When Cr₄Mn₂Ga₃N₃ (space group C2/c, monoclinic) is calculated with r2SCAN, the cell volume per atom is 11.8 Å³ per atom.
We ran r2SCAN on ordered Ba₁.₅Sr₀.₅Sn (space group Ibam, orthorhombic) and found that its cell volume per atom is 44.4 Å³ per atom.
We ran r2SCAN+U on K2CdFeF6 (space group I4/mmm) and found that its cell volume per atom is 15.4 Å³ per atom.
We ran r2SCAN on Mg₂RhAu₅ (space group Pbam, orthorhombic) and found that its cell volume per atom is 16.5 Å³ per atom.
When RbNaNi2Cl8 (space group R-3) is calculated with r2SCAN+U+rVV10, the cell volume per atom is 25.9 Å³ per atom.
We ran r2SCAN on Pd6CuGa2 (space group P42/mnm) and found that its cell volume per atom is 14.2 Å³ per atom.
We ran r2SCAN+rVV10 on In(HF₂)F₂ (space group C2/c, monoclinic) and found that its cell volume per atom is 11.6 Å³ per atom.
When YMg₂Co₉ (space group R-3m, rhombohedral) is calculated with r2SCAN, the cell volume per atom is 13.5 Å³ per atom.